Cr3Mo3Si2 in R-3, rhombohedral, superlattice period 2 + 2 / PET-OMat-S (machine-learned potential) / bulk modulus 232 GPa
AgAu in P4/mmm, tetragonal, superlattice period 3 + 3 / EAM (force field) / volume 17 Å³/atom
SnGeSTe in R3m, rhombohedral / WC / computed band gap 0.4 eV
HfZrN2 in P63/mmc, hexagonal / DFT-r2SCAN / volume 12 Å³/atom
Pd2B in I4/mcm, tetragonal / rev-vdW-DF2 (remark: doubtful: it includes the strain energy of another functional's geometry) / formation energy -0.1 eV/atom
IrAl2 in Fm-3m / DFT-PBEsol / density of states within about 0.4 eV of the Fermi level 0.420 states/eV per atom
Te2As2S, atomically thin sheet / rVV10 / computed band gap 0.9 eV
W2C3 in Cmcm, orthorhombic / DFT-r2SCAN / volume 10 Å³/atom